Crystal & Symmetry & Case & Theory & Remark & Work function [eV] \\
\hline
SbSe & C2/m & sheet, 1 layer & DFT (LDA) & doubtful & 4.77 \\
Au6Ag5Sn & - & (010) film, about 9 Å thick ({11-20} on the underlying hexagonal axes), with Li for the outermost Ag & HSE12 & - & 3.63 \\